| Formula | Space group | Functional | Magnetic moment [μB per atom] |
|---|---|---|---|
| U3AsN4 | R-3m | DFT-r2SCAN | 0.38 |
| Ba2TlTeO6 | R-3 | DFT-r2SCAN | 0.00 |
| Pt2W5Sc | P4/mmm | DFT-PBE | 0.00 |
| AgCs2SbCl6 | P4mm | r2SCAN+rVV10 | 0.00 |